Calculated properties

We ran ωB97M-V/SMD//B3LYP-D4 on intermediate 1 in the scission of the Sc-O bond of Sc2O3 (cluster model Sc(OH)2(H2O)-OSc(OH)2(H2O)) by HF in an aqueous medium (3 further explicit waters, etchant at 1 mol/L, a path on which the metal first binds the new group; at this point: with the bond whole and a new group other than water on the metal) and found that its Sc-O Wiberg bond order (bond to the leaving group) is 0.49, its IAO partial charge of the central Sc is 1.40 e, its charge of the departing O atom in the intrinsic atomic orbital basis is -0.84 e and its Wiberg index of the Sc–F bond just formed is 0.64.